Simulation summary

According to PET-OMat-S (machine-learned potential), AlGaN2 (space group Pmc21) has an AlN–GaN mixing energy (P63mc endmembers as reference) of 3.349 meV atom⁻¹.